12R-CrNaCs2F6, temperature: 300 K | r²SCAN+U | lattice thermal conductivity (a) 1.3 W/(m K) | lattice thermal conductivity (b) 1.3 W/(m K) | lattice thermal conductivity (c) 1.1 W/(m K)
wurtzite-derived MoZn3N4, temperature: 600 K | r2SCAN | lattice thermal conductivity 14 W/(m K) | isotopically pure lattice thermal conductivity 14 W/(m K) | lattice thermal conductivity in 100 nm grains 7.4 W/(m K) | lattice thermal diffusivity 4.5 mm²/s | isochoric heat capacity 3.15 MJ/(m³ K) | heat capacity weighted anharmonic linewidth percent of frequency 2.6
tetragonal SnF4 in I4/mmm, No. 139, temperature: 300 K | r²SCAN+rVV10 | lattice thermal conductivity (a) 8.0 W/(m K) | lattice thermal conductivity (b) 8.0 W/(m K) | lattice thermal conductivity (c) 2.1 W/(m K)
tetragonal CaSe2 in I4/mcm, No. 140, temperature: 300 K | r2SCAN | lattice thermal conductivity (a) 3.5 W/(m K) | lattice thermal conductivity (b) 3.5 W/(m K) | lattice thermal conductivity (c) 2.8 W/(m K)